DFT results

crystal; case; theory; remark; result
pristine NiAl(110); C atom (bonded to 3 H and Al) of intact adsorbed AlMeCl2, adsorbed at a surface density of 1.08 × 10¹⁴ per cm²; RPBE ΔSCF on r2SCAN+rVV10 geometries; not checked against measurements; core-level C 1s binding-energy shift (relative to C bonded to 3 H and Al in gaseous AlMeCl2, after adding the adsorbate-free surface's work function) -2.57 eV
α-cristobalite SiO2(101) with 4.9 single silanols per nm²; "C atom (in C6H16HfN2; bonded to 3 H and C; one of 2 alike) of the adsorbed product of the step O-Hf(NEtMe)3* + H → O-Hf(NEtMe)2* + HNEtMe (earlier: Hf(NEtMe)4 binds at O-H and loses NEtMe as HNEtMe), coverage 0.61 per nm²"; PBEsol ΔSCF on r2SCAN+rVV10 geometries; "not checked against measurements; the product may have lower forms"; C 1s photoelectron peak shift on the binding-energy scale, taking C bonded to 3 H and one C in vapor-phase TEMAH as zero 0.01 eV
bare α-Al2O3(0001); "C atom (bonded to 3 H and N; one of 8 alike) of intact adsorbed Zr(NMe2)4, coverage 0.73 per nm²"; PBEsol ΔSCF on r2SCAN+rVV10 geometries; not checked against measurements; C 1s core-level shift relative to C bonded to 3 H and N in gas-phase Zr(NMe2)4 -0.14 eV
amorphous InGaZnO4 surface at a coverage of 6.9 OH per nm²; "C atom (in a molecule with no bond to the surface; bonded to 2 H and 2 C; one of 2 alike) of intact adsorbed Ru(EtCp)2, adsorbed at a surface density of 0.86 × 10¹⁴ per cm²"; r2SCAN ΔSCF on r2SCAN+rVV10 geometries; "not checked against measurements; one small patch, and a learned potential made the glass; the surface is metastable, as it has a lower form"; "core-level C 1s binding-energy shift (relative to C bonded to 2 H and 2 C in gaseous Ru(EtCp)2) -0.36 eV; initial-state part of the C 1s shift (relative to C bonded to 2 H and 2 C in gaseous Ru(EtCp)2) 0.41 eV; final-state (screening) part of the C 1s shift (relative to C bonded to 2 H and 2 C in gaseous Ru(EtCp)2) -0.77 eV"
pristine molybdenum (110) substrate; "C atom (in CO; bonded to O, and to 3 Mo of the surface) of the adsorbed product of the step Mo(CO)6 → Mo(CO)5* + CO*, adsorbed at a surface density of 0.89 × 10¹⁴ per cm²"; RPBE ΔSCF on r2SCAN+rVV10 geometries; "not checked against measurements; the product may have lower forms"; C 1s core-level shift (work function of the adsorbate-free surface added) with respect to C bound to O and Mo in gaseous molybdenum hexacarbonyl -4.10 eV
bare W(110); C atom (bonded to O and 2 C, and to 2 W of the surface) of intact adsorbed acetylacetone (enol), coverage 0.88 per nm²; PBEsol ΔSCF on r2SCAN+rVV10 geometries; not checked against measurements; core-level C 1s binding-energy shift (relative to C bonded to O and 2 C in gaseous Hacac, 1.31, 1.38 and 1.49 Å from its heavy neighbours, after adding the adsorbate-free surface's work function) -1.54 eV
pristine rhodium (111) substrate; "C atom (in C2H5S; bonded to 2 H, C and S) of reacted EtSH (split into C2H5S (on Rh) and H (on Rh)), adsorbed at a surface density of 1.01 × 10¹⁴ per cm²"; PBEsol ΔSCF on r2SCAN+rVV10 geometries; "not checked against measurements; other products may be lower"; core-level C 1s binding-energy shift (relative to C bonded to 2 H, C and S in gaseous EtSH, after adding the adsorbate-free surface's work function) -1.38 eV
bare C54-TiSi2(001); "C atom (bonded to 3 H and C; one of 2 alike) of intact adsorbed ZnEt2, coverage 0.64 per nm²"; PBEsol ΔSCF on r2SCAN+rVV10 geometries; "not checked against measurements; the thin slab distorts; the surface is metastable, as it has a lower form"; C 1s binding energy shift relative to C bonded to 3 H and C in gas-phase diethylzinc, after adding the work function of the adsorbate-free surface -1.63 eV